Zn at the Σ3 (112)[1-10] symmetric tilt grain boundary in fcc Ir, substituting for Ir, 2.76 solute atoms per nm²; r²SCAN; shortest zinc-iridium distance: 2.67 angstrom; Zn solute Bader net charge: 0.71 e; expansion normal to the boundary relative to the clean boundary: -0.02 angstrom